Crystal & Space group & Functional & Result \\
\hline
BaV$_{10}$O$_{17}$ & C2/c & r²SCAN+U shifted to the HSE06 gap & refractive index at 589 nm in a direction 11° from the a axis 2.79; refractive index n along [010] at λ = 589 nm 3.09; 589 nm refractive index for polarization 51° off the c-axis 4.22 \\
K$_2$PbHgBr$_6$ & R3 & r²SCAN+rVV10 & electron effective mass in the ab plane 0.44 mₑ; m$_e$*[001] 0.46 mₑ \\